crystal; space group; case; method; E_surf [J m-2]
Zr2InC MAX phase; P63/mmc; (10-10) surface, 14.4 Å film; DFT-PBEsol; 2.39